{"compound": "ZrFeP", "space_group": "No. 62", "method": "HISS", "theoretical band gap [eV]": 0.0}